Compound	Functional	Remark	Cl–H bond length in the adsorbate [angstrom]
HCl adspecies on the Al termination of Ni₂Al₃(101̄1)	rev-vdW-DF2	some starts fell apart, so it may be short-lived	1.34